Simulation summary

We ran r2SCAN on HfAl3 (hafnium trialuminide) (space group Fmmm) and found that its lattice constant c is 8.845 Å, its density is 6.340 g/cm³, its mean distance to the nearest neighbour is 2.770 Å and its mean distance from Al to its 12 nearest neighbours is 2.894 Å. In the lab, HfAl3 (I4/mmm) shows a density of 6.31 g/cm³ (X-ray).